[HSE06 ΔSCF on r2SCAN geometries] amorphous In-Ga-Zn oxide (In:Ga:Zn = 1:1:2), nearest metal to an H on metal at interstitial H (charge -1) (remark: not checked against measurements; a learned potential made the glass; some sites include a lasting rearrangement of the glass; most sites probably have a lower form): dispersion (1 s.d.) of gallium 2p core-level shifts among the 9 such sites occupied by gallium = 0.17 eV, dispersion (1 s.d.) of zinc 2p core-level shifts among the 22 such sites occupied by zinc = 0.30 eV
[LAK ΔSCF on r2SCAN geometries] a-InGaZnO4 at a low density of 5.24 g/cm³, metal with a share of the trapped electrons at interstitial H (charge -1; with two electrons trapped on metals) (remark: not checked against measurements; a learned potential made the glass; most sites include a lasting rearrangement of the glass; most sites are probably less stable than at charge +1): dispersion (1 s.d.) of gallium 2p core-level shifts among the 11 such sites occupied by gallium = 0.18 eV